Calculated properties

transition-state theory on optB88-vdW//r2SCAN+rVV10 gives tricarbonyl(trimethylenemethane)ruthenium adsorbed on a full inhibitor layer of 3-hexyne (bound by hexyne → C6H9* + ½ H2; 3.2 per nm²) on bare Ru(0001) surface (1.57 nm² cell, gas at 10 Pa) (remark: not checked against measurements; with estimated vibrations) a base-10 logarithm of the equilibrium fractional coverage of the intact adsorbate at 250 °C, without reactions of -9.4.

transition-state theory on rev-vdW-DF2//r2SCAN+rVV10 predicts that HfCl4 adsorbed on a full inhibitor layer of tris(dimethylamino)(methyl)silane (bound by SiMe(NMe2)3 + H* → SiC5H15N2* + C2H7N; 1.4 per nm²), less one molecule per cell, on amorphous SiO2 with 4.1 OH per nm² (1.45 nm² cell, gas at 10 Pa) (remark: not checked against measurements; one patch of a glass that a learned potential made; the slab has a lower form; with estimated vibrations) has a base-10 logarithm of the equilibrium fractional coverage of the intact adsorbate at 250 °C, without reactions of -2.5.

transition-state theory on ωB97M-V//r2SCAN+rVV10 predicts that Mo(CO)6 adsorbed on a full inhibitor layer of (dimethylamino)dimethyl(octyl)silane (bound by SiMe2(nOct)(NMe2) + H* → SiC10H23* + C2H7N; 2.7 per nm²), less one molecule per cell, on a-Al2O3 slab with 7.2 surface OH per nm² (1.11 nm² cell, gas at 10 Pa) (remark: not checked against measurements; one patch of a glass that a learned potential made; the slab has a lower form; with estimated vibrations) has a base-10 logarithm of the equilibrium fractional coverage of the intact adsorbate at 250 °C, without reactions of -7.5.

transition-state theory on r2SCAN+rVV10 gives RuO4 adsorbed on a full inhibitor layer of benzenethiol (bound by PhSH + NH2* → C6H5S* + NH3; 3.4 per nm²) on a-Si3N4 with 4.3 NH2/nm² and 4.3 NH/nm² (1.16 nm² cell, gas at 10 Pa) (remark: not checked against measurements; one patch of a glass that a learned potential made; the slab has a lower form; with estimated vibrations) a base-10 logarithm of the equilibrium fractional coverage of the intact adsorbate at 250 °C, without reactions of -8.6.

transition-state theory on r2SCAN+rVV10 gives (cyclopentadienyl)tris(dimethylamido)hafnium adsorbed on a full inhibitor layer of 1,3-dimethylimidazol-2-ylidene (bound by IMe → C5H7N2* + ½ H2; 3.4 per nm²), less one molecule per cell, on bare Cu(111) surface (1.48 nm² cell, gas at 10 Pa) (remark: not checked against measurements; with estimated vibrations) a base-10 logarithm of the equilibrium fractional coverage of the intact adsorbate at 250 °C, without reactions of -6.6.

transition-state theory on rev-vdW-DF2//r2SCAN+rVV10 gives bis(diethylamino)silane adsorbed on a full inhibitor layer of butanethiol (bound by BuSH → C4H9* + S* + ½ H2; 2.7 per nm²) on bare W(110) surface (1.48 nm² cell, gas at 10 Pa) (remark: not checked against measurements; with estimated vibrations) a base-10 logarithm of the equilibrium fractional coverage of the intact adsorbate at 250 °C, without reactions of -7.7.

transition-state theory on r2SCAN+rVV10 predicts that bis(ethylcyclopentadienyl)ruthenium adsorbed on a full inhibitor layer of 1,3-dimethylimidazol-2-ylidene (bound by IMe → C5H7N2* + ½ H2; 3.4 per nm²) on bare TiN(100) (1.78 nm² cell, gas at 10 Pa) (remark: not checked against measurements; its electronic state is in doubt; with estimated vibrations) has a base-10 logarithm of the equilibrium fractional coverage of the intact adsorbate at 250 °C, without reactions of -7.2.